Q: What does transition-state theory on RPBE//r2SCAN+rVV10 give for the reaction O-H* + O-SnMe3* → (O)2SnMe2* + CH4 (later ligand exchange; following O-H* + SnMe4 → O-SnMe3* + CH4; the grafted Sn is bonded to one O of the surface) on amorphous SiO2 with 4.1 OH per nm² (1.45 nm² cell) (remark: r2SCAN+rVV10 missed its lab check on barriers; may be largely strain; one patch of a glass that a learned potential made)?
A: The log₁₀(k/s⁻¹) for barrier crossing at 100 °C is -11.5, the log₁₀(k/s⁻¹) for barrier crossing at 200 °C is -6.7, the log₁₀(k/s⁻¹) for barrier crossing at 300 °C is -3.6 and the log₁₀(k/s⁻¹) for barrier crossing at 400 °C is -1.4.

Q: What does RPBE on r2SCAN geometries give for interstitial vanadium diffusion in titanium silicon carbide (No. 194)?
A: The local magnetic moment on V in the most stable configuration is 0 μB.

Q: What does HSE06 hybrid DFT give for a complex of an Al-site vacancy and Al-site Ga (VAl–GaAl) in w-aluminum nitride (charge -2, spin 1/2, about Cs symmetry, nucleus: Al with 4 N at 1.88 to 1.90 Å, 4.6 Å from the atom with the most spin, mean of 2 alike)?
A: The ²⁷Al quadrupolar coupling constant is 2.16 MHz, the asymmetry parameter η is 0.88, the integrated spin magnetization in the atom's Voronoi volume is 0.003 electrons, the PAW-sphere p spin population of the atom is 0.002 electrons and the integrated d spin density inside the atomic PAW sphere is 0.001 electrons.

Q: What does TASK on r2SCAN geometries give for F-43m AlP containing 3.8×10²⁰ cm⁻³ of Mg_Al defects (1.56% of Al sites) (periodic neutral impurities, r2SCAN lattice of the undoped host, spin-orbit coupling neglected) (remark: not checked against measurements; one dopant per cell can't show mixed charge states)?
A: The number of free holes per dopant atom is 1.

Task: estimate the HSE06 on r2SCAN geometries result for an O atom (bonded to 3 In and 1 Ga at 1.95 to 2.39 Å) in amorphous In-Ga mixed oxide with a molar In-to-Ga ratio of 2:1 (no defects, quench #4) (remark: such values missed their lab check; a learned potential made the glass).
Answer: ¹⁷O quadrupole coupling C_Q (eQV_zz/h) 3.14 MHz

Task: estimate the HSE06 hybrid DFT result for a complex of an O-site vacancy and Hf-site W (VO–WHf) in ordered Hf0.5Zr0.5O2 (No. 7) (polar orthorhombic phase, Hf and Zr in alternate (001) planes, charge -1, spin 1/2, on the O site with 1 Hf and 2 Zr at a mean 2.11 Å, about C1 symmetry, nucleus: Zr with 7 O at 2.03 to 2.32 Å, 3.44 Å from the atom with the most spin) (remark: not checked against measurements; this charge is never the stable one; the ground state is unsure).
Answer: C_Q(⁹¹Zr) -25.7 MHz and asymmetry parameter η 0.69

Q: What does HSE06-D3(BJ)//r2SCAN+rVV10 give for the reaction SiCl4 → SiCl3* + Cl* (dissociative adsorption) on bare α-Al2O3(0001) (lateral cell size 1.37 nm²) (remark: r2SCAN+rVV10 missed its lab check on barriers)?
A: The E_act (adsorbed reactants → TS) is 0.77 eV, the TS energy relative to isolated reactants is -0.12 eV, the reverse activation energy is 1.96 eV and the overall reaction barrier, taken as the largest uphill energy difference from any earlier to any later state is 0.77 eV.

Q: What does LAK on r2SCAN geometries give for BAs (F-43m) with a substitutional carbon concentration of 2.3×10²¹ cm⁻³ (6.25% of the boron sublattice) (periodic neutral impurities, r2SCAN lattice of the undoped host, spin-orbit coupling neglected) (remark: not checked against measurements; the band is ill-defined at some k-points; the mass is rough, as the band is strongly mixed)?
A: The v_doped/v_undoped (band velocity at the Fermi surface, supercell folding corrected) is 0.89.

Q: What does r2SCAN ΔSCF on r2SCAN+rVV10 geometries give for a surface O atom (bonded to H and Zn, and to Zn of the adsorbate; donating an H bond to O; 0.6 Å above the adsorbate-free surface's top heavy atom) beside the adsorbed product of the step O-ZnEt* + H2O2 → O-Zn(OEt)* + H2O (earlier: ZnEt2 binds at O-H and loses Et as C2H6) on hydroxyl-terminated wurtzite ZnO(0001) with bridging OH at a surface density of 5.6 nm⁻² (adsorption density 0.92 nm⁻²) (remark: its lab check passed, but had no case like this; the slab has an unscreened polarization field; the product may have lower forms)?
A: The final-state contribution to the O 1s core-level shift relative to the substrate peak is 1.12 eV.

Q: What does HSE06 hybrid DFT give for a complex of N-site C and N-site C (CN–CN) in hexagonal boron nitride (at the measured lattice, charge +1, spin 1/2, about C2v symmetry, nucleus: C with 3 B at 1.51 to 1.54 Å, part of the defect and with the most spin, mean of 2 alike)?
A: The isotropic HFCC for ¹³C is 13.2 MHz, the dipolar ¹³C hyperfine coupling constant T (A∥ = a_iso + 2T) is 23.9 MHz, the integrated spin magnetization in the atom's Voronoi volume is 0.274 electrons, the s-projected spin magnetization within the atom's PAW sphere is 0.007 electrons and the PAW-sphere p spin population of the atom is 0.133 electrons.

Task: estimate the r2SCAN+rVV10//rev-vdW-DF2 result for the conversion of surface-bound HCHO to surface-bound HCO and one H adatom on Mo(110) with acac preadsorbed at an areal density of 2.3 nm⁻² (1.75 nm² cell, acac: acetylacetonate) (remark: not checked against measurements; the layer rearranges into a higher form than its reference, and a lower one may exist; the layer has a lower arrangement that the search missed).
Answer: ΔE_rxn (species adsorbed separately) -0.33 eV

Q: What does rev-vdW-DF2 give for the band of the antisymmetric Co-O stretch of O bonded to three Co and Mo (one mode per cell) at the reacting site after the step MoOCl4 → MoOCl3* + Cl* on pristine Co(0001) slab (A_cell = 0.8 nm²) (remark: such values missed their lab check in r2SCAN+rVV10; the product may have lower forms)?
A: The harm. freq. is 326 1/cm.

Q: What does DD-RSH-CAM give for Ge-site Zn (ZnGe) in ordered GeSe0.75S0.25 (No. 2) (ordered alloy, Wyckoff position 2i with 1 S and 2 Se neighbors at an average distance of 2.53 Å)?
A: The closest zinc–sulfur distance, charge state 0 is 2.30 angstrom, the displacement of Zn from the lattice site in charge state 0 is 0.76 angstrom, the closest zinc–sulfur distance, charge state -2 is 2.54 angstrom and the displacement of Zn from the lattice site in charge state -2 is 0.37 angstrom.

Task: estimate the r2SCAN meta-GGA result for interstitial molecular O2 in amorphous In-Ga-Zn-O with In:Ga:Zn of 4:2:3 (at a site beside a void where it rests at charge 0 as a triplet O2 molecule, with O bonded to Zn at 2.32 Å, Zn at 2.37 Å, and O bonded to Zn at 2.23 Å, Fermi level at the conduction band minimum, against O2 gas) (remark: a learned potential made the glass; not checked against measurements, and a related check on crystals missed; without dispersion; one site in one model; includes a lasting rearrangement of the glass).
Answer: energy of formation for charge state -1 0.42 eV

Task: estimate the HISS result for Hf-site Mg (MgHf) in hafnium oxide (No. 29) (spin magnetic moments of 1 and 0 μB in charge states -1 and -2, respectively) (remark: one charge is never the lowest (negative U); such barriers missed their lab check, and real ones can be far lower).
Answer: electron capture barrier from Marcus theory (initial charge state -1) 2.27 eV and Marcus activation energy for hole capture by the defect in charge state -2 0.01 eV

Q: What does DFT (PBEsol) give for the band of the antisymmetric Si-C stretch of CH3 bonded to Si (mixed with the rock of CH3 bonded to Si; skeletal bend at Si bonded to two C and two N; the higher in wavenumber of 2 such; one mode per cell) at the reacting site after the step N-H* + SiMe3(NMe2) → N-SiMe2(NMe2)* + CH4 on β-Si3N4(0001) covered with NH2 (6.0 nm⁻²) and NH (6.0 nm⁻²) (A_cell = 1.5 nm²) (remark: such values missed their lab check in r2SCAN+rVV10; the product may have lower forms)?
A: The harm. freq. is 762 1/cm.

Q: What does r2SCAN meta-GGA give for a complex of Y-site Si and Y-site Ca (SiY–CaY) in cubic yttrium oxide (charge +1, C1 symmetry, atom: the defect's Si, with 4 O as neighbours)?
A: The single-atom spring constant k_max along the stiffest direction with all other atoms clamped is 37.1 eV/Å², the middle eigenvalue of the on-site force-constant matrix with all other atoms held fixed is 34.0 eV/Å² and the on-site force constant along the softest direction (all other atoms fixed) is 31.6 eV/Å².

Task: estimate the r2SCAN+rVV10 result for the reaction W-O + H2O → W-OH + H-O of one molecule with one W-O bond in amorphous phase of WO3 (representative scissile bond of 1.94 Å, attacked W center 6-fold coordinated by O, departing O 2-fold by W with a bond angle of 121°) (remark: a learned potential made the glass; its cells are open ones, with large voids; the highest of 2 saddles; a higher saddle may lie on the way).
Answer: theoretical HOMO–LUMO gap of the transition-state cell at Γ 2.61 eV

Task: estimate the rev-vdW-DF2 result for an ordered monolayer of the alkyne C20H38 (R-C≡CH → RCC* + ½ H2, R = octadecyl) on pristine (111) facet of Ir (packing density 4.49 molecules/nm², 2 per supercell).
Answer: total number of gauche linkages in the tails 0 per cell, average number of molecule–surface bonds 4.5 per molecule and average C(molecule)–Ir(surface) bond distance 2.12 angstrom

Q: What does HSE06 on r2SCAN geometries give for a Zn atom (bonded to 4 O; 3.25 Å from the defect) at an O vacancy (charge 0; the missing O was bonded to 3 In and 1 Ga; nearest metals In at 1.9 Å, In at 2.1 Å, In at 2.3 Å, Ga at 2.9 Å and Zn at 3.3 Å) in amorphous In-Ga-Zn oxide (In:Ga:Zn = 3:1:2) (remark: such values missed their lab check; a learned potential made the glass)?
A: The ⁶⁷Zn NMR quadrupolar coupling parameter C_Q is 8.9 MHz.

Task: estimate the PBEsol + non-self-consistent spin-orbit coupling on rescaled r2SCAN geometries result for a free-standing 1.74 nm thick (110) film of tantalum carbide (No. 225) (11-layer slab at 300 K, current in the [1-10] direction) (remark: not checked against measurements).
Answer: width-normalized ballistic conductance 14.0 G₀/nm, G_ballistic/A 0.626 ×10¹⁵ S/m², per-area ballistic conductance ratio (G/A)/(G/A)_bulk 0.579 and σ/σ_bulk (same constant τ) 0.312

Task: estimate the HSE06 on r2SCAN geometries result for an O atom (bonded to 4 Zn; 3.85 Å from the defect) at interstitial H (charge +1; as a hydroxyl; nearest metals Zn at 2.3 Å, In at 2.5 Å, In at 2.5 Å, In at 2.7 Å and In at 2.8 Å) in amorphous In-Zn mixed oxide with a molar In-to-Zn ratio of 1:3 (remark: such values missed their lab check; a learned potential made the glass).
Answer: ¹⁷O quadrupole coupling C_Q (eQV_zz/h) 1.58 MHz

Q: What does RPBE give for a 5-atom Ni cluster on bare RuO2(110) (lowest form found, unreacted with the surface) (remark: the same calculation in r2SCAN+rVV10 missed its lab check; rests on an intact structure that is metastable against reacting with the surface; the slab's magnetism may be an artefact)?
A: The energy required to break up into separate 3- and 2-atom clusters on the surface is 1.88 eV.

Task: estimate the r2SCAN+rVV10 result for the reaction Hf-N + HCl → Hf-Cl + H-N of one molecule with one Hf-N bond in amorphous Hf2Si2O5N2 (at one 2.41 Å bond picked as typical, with the attacked Hf bonded to 5 O and 3 N, and the leaving N to 2 Si and 2 Hf at angles of 90°, 97° and 129° to the bond) (remark: this method missed its lab check on reaction energies; a learned potential made the glass; other bonds change too; the search is unsure in glasses with a metal; the molecule falls apart with no barrier; the attacked bond doesn't fully break).
Answer: ΔG of reaction at 25 °C, 1 bar per gas 0.84 eV, ΔG of reaction at 400 °C, 1 bar per gas 1.46 eV and ΔG of reaction at 900 °C, 1 bar per gas 2.26 eV

Task: estimate the rev-vdW-DF2 result for the surface reaction SiHI3(a) → SiI3(a) + H(a) on the Si termination of hexagonal MoSi2(10-11) (remark: not checked against measurements; the surface itself rearranges; an adsorbate has partly split).
Answer: ΔE_rxn (species adsorbed separately) -1.34 eV

Q: What does RPBE give for Cl segregated at the Σ9 (114)[1-10] symmetric tilt grain boundary in bcc W (one solute per 0.85 nm² of boundary area) (remark: the same calculation in r2SCAN missed its lab check)?
A: The solute segregation energy to the lowest-energy site from a substitutional site in bulk W (negative if bound) is -2.73 eV.

Q: What does HSE06 hybrid DFT give for a near-interface V_C at the polar faces of 4H-SiC under nitrided SiO2 (3.8 Å into the 4H-SiC from interface 1, the Si face, (0001), of 4H-SiC against nitrided SiO2, at a site bonded to 4 Si) (remark: one site in one model; shallow levels aren't counted)?
A: The equilibrium charge state for E_F = E_VBM of 4H-SiC is 2 e and the stable charge state for E_F at the 4H-SiC conduction band minimum is -2 e.

Task: estimate the r2SCAN meta-GGA result for an O atom (bonded to 2 Ga and 1 Zn; 3.90 Å from the defect) at an O vacancy holding one H (charge +1; as H on metal; the missing O was bonded to 2 Ga and 1 Zn; nearest metals Ga at 1.9 Å, Zn at 2.0 Å, Ga at 2.5 Å, Ga at 2.5 Å and Zn at 3.5 Å) in amorphous Ga-Zn oxide (Ga:Zn = 2:1) (remark: not checked against measurements; a learned potential made the glass; includes a lasting rearrangement of the glass; without the cell's charged background, about 0.2 eV higher per unit of positive charge; with the core hole its sign may differ).
Answer: ΔE_B(O 1s, initial state) with respect to the pristine-film O average 0.18 eV and initial-state contribution to the O 1s binding energy shift, referenced to the same atom with no defect present 0.06 eV

Task: estimate the r2SCAN ΔSCF on r2SCAN+rVV10 geometries result for a Si atom (in C2H6Si; bonded to 2 C, and to 2 Pt of the surface) of the adsorbed product of the step SiMe3* → SiMe2* + Me* (earlier: SiMe3(NMe2) dissociates at its bond to NMe2) on bare Pt(111) (coverage 0.94 per nm²) (remark: its lab check passed, but had no case like this; the program warned about the relaxation's electronic state; the product may have lower forms).
Answer: binding energy of the Si 2p3/2 photoemission line (zero at the Fermi level, calibrated using one measured line) 99.45 eV

Q: What does PBEsol on HSE06 geometries give for a complex of In-site Ti and In-site Mg (TiIn–MgIn) in bixbyite indium oxide (No. 206) (charge +1, spin 1/2, on the In site with 6 O at a mean 2.18 Å and the In site with 6 O at a mean 2.19 Å, about C1 symmetry, nucleus: In with 6 O at 2.12 to 2.36 Å, 2.36 Å from the atom with the most spin) (remark: a lower, rearranged state exists)?
A: The indium-115 quadrupole coupling constant eQV_zz/h is 230 MHz and the integrated spin magnetization in the atom's Voronoi volume is -0.003 electrons.

Q: What does r2SCAN+rVV10 give for Lu-substituted polar orthorhombic Hf0.5Zr0.5O2 with Lu on 6.25% of cation sites and 1.56% of the O sites vacant to compensate it ((111) film, 0% biaxial strain, Hf15Zr15Lu2O63 SQS cell, homogeneous polarization switching with polar and spacer layers interchanged) (remark: not checked against measurements)?
A: The polarization reversal barrier is 50.0 meV per formula unit, the relative energy of the reversed state (initial state = 0, dopants not redistributed) is 14.0 meV per formula unit, the c-axis spontaneous polarization, half the polarization change on switching is 49.3 μC/cm² and the OOP spontaneous polarization is 28.7 μC/cm².

Task: estimate the ωB97M(2) with measured sublimation enthalpies and rev-vdW-DF2's formation energy of the solid result for the reaction Co(acac)3(g) + 2/3 Si3H8(g) → CoSi2(s) + 3 CH3CCH(g) + 6 CO(g) + 43/6 H2(g) (acac: acetylacetonate) (remark: the same calculation in ωB97M-V missed its lab check).
Answer: ΔH_rxn(298 K) 9.77 eV